We ran r²SCAN+D3(BJ) on CdHgSeTe (space group Pmm2) and found that its mean atomic volume is 32 A^3/atom.
We ran DFT-PBE on Zn2NBr (space group Pnma) and found that its mean atomic volume is 19 A^3/atom.
When Hf3Zr (space group Pmm2) is calculated with DFT-PBEsol, the mean atomic volume is 22 A^3/atom.
When magnesium germanium nitride (space group P3m1) is calculated with DFT-PBEsol, the mean atomic volume is 12 A^3/atom.
We ran SCAN on Hg7SeSTe5 (space group Cm) (+1.5% biaxial strain in the (001) plane) and found that its mean atomic volume is 33 A^3/atom.
We ran PET-OMat-S (machine-learned potential) on IrPtSi2 (space group Pmn21) (-2.25% uniaxial strain along [010]) and found that its mean atomic volume is 15 A^3/atom.
We ran r²SCAN+rVV10 on SnCdO2 (space group P4mm) and found that its mean atomic volume is 17 A^3/atom.
When PdAu (space group R-3m) (-0.5% biaxial strain in the (10-10) plane) is calculated with r²SCAN+rVV10, the mean atomic volume is 16 A^3/atom.